Computed values

hybrid DFT (HSE06) gives O vacancy near the amorphous Al2O3/amorphous SiO2 interface (3.1 Å from interface 1 in a-SiO2, coordinated by 2 Si) (remark: one site in one model; a metastable level; includes a wider rearrangement of the stack; this method missed its lab check) a +2/+1 trap level above the valence band edge of amorphous Al2O3 of 2.68 eV, a trap level (+2/+1) below E_C of a-Al2O3 of 2.76 eV, a +2/+1 trap level above the valence band edge of amorphous SiO2 of 3.20 eV, a trap level (+2/+1) below E_C of a-SiO2 of 4.28 eV, a +1/0 trap level above the valence band edge of amorphous Al2O3 of 1.21 eV and a trap level (+1/0) below E_C of a-Al2O3 of 4.23 eV.